Simulation summary

compound; symmetry; case; functional; shortest Li–Te bond length, q = -2 [angstrom]; Li off-site displacement, q = -2 [angstrom]
BiSbTe3; P2/m; point defect Li_Bi, ordered alloy; HSE06; 2.90; 0.04